Simulation summary

Task: estimate the r2SCAN result for CaZr(PO4)2 (No. 62).
Answer: distance to the next valence band 0.00 eV

Q: What does r2SCAN give for Ag6SeSCl2 (No. 1)?
A: The distance to the next valence band is 0.29 eV.

Task: estimate the r2SCAN+rVV10 result for C15H18N2O3 (No. 2).
Answer: distance to the next valence band 0.00 eV

Task: estimate the r2SCAN+U result for Fr6NiSi2O8 (No. 2).
Answer: distance to the next valence band 0.01 eV

Task: estimate the r2SCAN+rVV10 result for C3S2Cl4 (No. 14).
Answer: distance to the next valence band 0.00 eV

Q: What does r2SCAN give for Na4Al3Si3O12Cl (No. 218)?
A: The distance to the next valence band is 0.00 eV.

Task: estimate the r2SCAN result for BaZnB2O5 (No. 5).
Answer: distance to the next valence band 0.66 eV

Task: estimate the r2SCAN+rVV10 result for Cs3InO3 (No. 14).
Answer: distance to the next valence band 0.00 eV

Task: estimate the r2SCAN result for BaTa2O3(AsO4)2 (No. 166).
Answer: distance to the next valence band 0.00 eV

Task: estimate the r2SCAN+rVV10 result for Cs3Dy2TmSe6 (C2/m).
Answer: distance to the next valence band 0.00 eV

Task: estimate the r2SCAN result for Sc4Zr3O12 (No. 2).
Answer: distance to the next valence band 0.00 eV

Task: estimate the r2SCAN+rVV10 result for Rb2CaZrSe4 (No. 10).
Answer: distance to the next valence band 0.14 eV

Task: estimate the r2SCAN+rVV10 result for WMoTe2Se2 (No. 164).
Answer: distance to the next valence band 0.11 eV

Task: estimate the r2SCAN+rVV10 result for Cs2PtBr3Cl (No. 38).
Answer: distance to the next valence band 0.00 eV

Task: estimate the r2SCAN+rVV10 result for KAg2ScCl6 (No. 146).
Answer: distance to the next valence band 0.00 eV

Q: What does r2SCAN give for apatite-type Sr10(PO4)6S?
A: The distance to the next valence band is 0.00 eV.